| Compound | System | Functional | Remark | Oxygen-17 quadrupolar coupling C_Q [MHz] | Asymmetry parameter of the nuclear quadrupole interaction |
|---|---|---|---|---|---|
| low-density amorphous InGaZnO<sub>4</sub> (5.24 g/cm³) | O atom (bonded to 3 In at 2.02 to 2.10 Å), non-defective cell, melt-quench realization 4 | DFT (r2SCAN) | such values missed their lab check; a learned potential made the glass | 4.72 | 0.56 |